Ba₃Sr₅Ca₂Zn₂ (Imm2, No. 44)
functional: HISS
calculated bandgap: 0.00 eV

RbO₂F₂ (C2/m, No. 12), (010) surface plane, 4.4 Å film
functional: GGA-PBEsol
γ_surf: 0.13 J m⁻²

Ga4NAsPSb (C2)
functional: GGA-PBEsol
Ga₄NAs₂Sb–Ga₄NP₂Sb mixing energy (I4̄2m endmembers as reference): 0.165 meV atom⁻¹

FeF₃ (I4₁/amd, No. 141), Mg replacing Fe, 1 in 8
functional: HSE
calculated width of the largest electronic gap close to EF: 2.179 eV
calculated HOMO-LUMO gap: 0.041 eV
total magnetic moment per cell: 5.985 μB
max. atomic spin moment ms: 4.354 μB

NbCo3Ni3Al (Amm2), neutral Ni-on-Al antisite, 32-atom cell, from the pure elements
functional: SOGGA
remark: doubtful: it includes the strain energy of another functional's geometry
defect formation energy: 1.54 eV

Sc4O5 (I4/m), (001) surface, 6.5 Å film
functional: r²SCAN
γ_surf: 1.07 J m⁻²

TaMoIr4Co2 (Pm)
functional: r²SCAN
crystal density: 17.62 g/cm^3
nearest-neighbor distance averaged over all atoms: 2.610 Å
mean interatomic distance between tantalum and its 12 nearest neighbouring atoms: 2.702 Å
mean interatomic distance between molybdenum and its 12 nearest neighbouring atoms: 2.690 Å

RuAl₂ (Fddd, No. 70), Hf replacing Al, 1 in 16
functional: r²SCAN
energy of substitution: 1.63 eV